Calculated properties

| crystal | space group | theory | E_inv (G0W0, negative for inverted bands) [eV] | energy margin of the class assignment at the G0W0 level [eV] |
|---|---|---|---|---|
| NaAgCdS2 | P2/m | G0W0 from HSE06 with spin-orbit coupling | 2.17 | 2.17 |